PBE gives tetragonal ordered PtIn₁.₅Ga₀.₅ (P4̄m2, tetragonal) a unit-cell edge length a of 4.499 Å and a unit cell dimension c of 6.405 Å.

r2SCAN gives a P atom occupying a Si lattice site (site 6 of 7) in trigonal Sn₂Ge₃Si₇ (P3m1, trigonal) (dopant: P, 4.76%) a unit-cell edge length a of 4.010 Å, a unit cell dimension c of 19.68 Å, an average distance from the dopant site to its 4 nearest neighbors of 2.472 Å and a ΔV/V (per-atom volumes) of -0.341 %.

PBEsol predicts that monoclinic Ge₃SSeTe (Cm, monoclinic) has a unit-cell edge length a of 7.042 Å, a cell parameter along the b axis of 3.959 Å, a unit cell dimension c of 9.614 Å, a volumetric mass density of 5.657 g/cm3, a nearest-neighbor distance averaged over all atoms of 2.623 Å and a lattice angle β of the conventional cell of 90.94 degrees.

PBEsol predicts that GdLaO3 (P3m1) has a unit-cell edge length a of 3.810 Å, a unit cell dimension c of 5.931 Å, a volumetric mass density of 7.662 g/cm3, a nearest-neighbor distance averaged over all atoms of 2.335 Å and a shortest nearest-neighbor distance of 2.244 Å.